AlSnO₃ (101̄1) surface (P3̄1m, No. 162), 10.8 Å thick film | DFT (PBEsol) | E_vac − E_CBM: 5.5 eV
β-TaNO (P21/c), Zn substituting for Ta, 1 in 8 | SevenNet-l3i5 (machine-learned potential) | energy of substitution: 6.7 eV
RuSn (Pm3̄m, No. 221), neutral H interstitial defect (Hᵢ), supercell of 32 atoms, under tin-rich conditions | revTPSS (remark: doubtful: it includes the strain energy of another functional's geometry) | ΔEf: 1.3 eV
BaCu₂In (R3̄m, No. 166), Sn dopant on an In site (Sn_In), 1 in every 8 substituted | BEEF-vdW | DOS near EF (about ±0.4 eV): 0.529 states/eV per atom
Ta₂NbW₃C₆ (Cm, No. 8), Mo dopant on a W site (Mo_W) (site 2 of 3), 1 in every 6 substituted | MS-PBEl (remark: doubtful: it includes the strain energy of another functional's geometry) | energy of substitution: -0.1 eV
TaMnGe (101̄0) surface (P6̄2m, No. 189), 5.6 Å thick film | hybrid DFT (HSE06) (remark: doubtful) | workfunction: 4.5 eV
V₄GeSiN₂ (P6̄m2, No. 187) | PBEsol+DMFT | long-time d-shell moment in the paramagnet (maximum over sites): 0.294 μB | largest equal-time local magnetic moment of any d shell: 1.843 μB | mass enhancement factor: 1.319
Ba2HgAsBi (Cmc21), (110) surface, 9.2 Å film | DFT (LDA) | computed lowest direct band-gap energy E_dir: 0.550 eV
CuGeAsSe (R3m, No. 160) | hybrid DFT (HSE06) (remark: doubtful: it includes the strain energy of another functional's geometry) | formation enthalpy: -0.2 eV/atom
CsKMg2Sb2 (P4mm), neutral Cu interstitial, 24-atom cell | DFT (PBEsol) (remark: doubtful) | net μ_spin per cell: 0.406 μB | maximum spin magnetic moment on a single atom: 0.041 μB
Pd2CuSn (P4/mmm), neutral Sn-on-Cu antisite, 32-atom cell | HSEsol | DOS near EF (about ±0.4 eV): 0.398 states/eV per atom
Zr₅Fe₄Co (P4/mmm, No. 123) | PBEsol+DMFT | long-time d-shell moment in the paramagnet (maximum over sites): 0.512 μB | largest equal-time local magnetic moment of any d shell: 1.768 μB | mass enhancement factor: 1.696